Simulation summary

Q: What does MACE-MPA-0 (machine-learned potential) give for Cs3MoO3H3 (R3) (+2% uniaxial strain along [1-100], other dimensions held)?
A: The strain energy Es is 1.040 meV atom⁻¹ and the uniaxial normal stress (compression negative) is 0.771 GPa.

Task: estimate the DFT (PBEsol) result for Cd6S2Se3Te (Cm) (+1.6% biaxial strain in the (001) plane).
Answer: strain energy Es 2.523 meV atom⁻¹ and ⟨σ∥⟩ (tension positive) 0.910 GPa